Simulation summary

formula	symmetry	system	functional	remark	result
Hf-Ni-Zn-Ga compound Hf$_2$Ni$_4$ZnGa	P$\bar{3}$m1	(11$\bar{2}$0) surface, thickness t = 10.1 Å	vdW-DF3-opt2	doubtful: it includes the strain energy of another functional's geometry	surface energy 2.1 J/m²
Sc$_4$SnC$_2$Se	P$\bar{6}$m2	neutral point defect $\mathrm{Se_{Sn}}$, 32-atom cell, chemical potentials of the pure elements	LDA	doubtful: it includes the strain energy of another functional's geometry	formation energy -0.7 eV
Hf$_7$TiC$_8$ (hafnium titanium carbide)	P4/mmm	neutral point defect $\mathrm{V_{C}}$ (site 2 of 4), 32-atom simulation cell	MVS	-	density of states within about 0.4 eV of the Fermi level 0.157 states/eV per atom
CoTeI	Pmmn	-	r²SCAN	doubtful: it includes the strain energy of another functional's geometry	formation energy -0.2 eV per atom
Li$_2$H$_6$PtO$_6$	P$\bar{3}$	freestanding sheet, 1L nanosheet	r²SCAN+D3(BJ)	-	formation energy -1.2 eV per atom
RaI$_4$ (radium iodide)	P$\bar{1}$	-	r²SCAN	-	lattice constant a 5.943 Å; lattice constant b 8.860 Å; lattice constant c 9.369 Å
Ba-La-Au-Zn compound BaLaAu$_2$Zn$_2$	P$\bar{3}$m1	point defect $\mathrm{Al_{Zn}}$, 1 in every 8 substituted	optPBE-vdW	-	density of states within about 0.4 eV of the Fermi level 0.750 states/eV per atom
delafossite copper indium oxide	-	point defect $\mathrm{Sb_{In}}$, 1 in every 7 substituted	r²SCAN	doubtful: two programs disagree under PBEsol	mean distance from the doped site to its 6 nearest neighbours 2.269 Å
CdC4N2H4Cl2	C2/m	-	r²SCAN	-	shortest distance between two atoms 1.082 Å
Hf4SeS	P-6m2	N substituting for S, 1 in 4	MS-PBEl	doubtful: it includes the strain energy of another functional's geometry	substitution energy 1.0 eV
NiPtBi2O8	P2/m	neutral Ni-on-Bi antisite, 24-atom cell	HSE06	-	density of states within about 0.4 eV of the Fermi level 0.058 states/eV per atom; spin polarisation near the Fermi level 49.68 %; net spin moment of the cell 2.998 μB; largest spin moment on one atom 1.639 μB
CdIn$_4$Sb$_4$S(11$\bar{2}$0) surface	R3m	thickness t = 9.1 Å	r²SCAN	-	surface energy 0.4 J/m²